crystal & case & functional & remark & log10 θ$_{eq}$ of the intact molecule at 400 °C, neglecting reactions \\
\hline
methylated amorphous SiO2 (a model of SiOCH), with 2.8 Si-CH3 and 1.4 OH per nm² & MoO2Cl2 adsorbed on a full inhibitor layer of acetylacetone (enol) (bound by Hacac + OH* → C5H7O2* + H2O; 0.7 per nm²), 1.45 nm² cell, gas at 10 Pa & transition-state theory on r2SCAN+rVV10 & not checked against measurements; one patch of a glass that a learned potential made; the slab may have a lower form; with estimated vibrations & -9.8 \\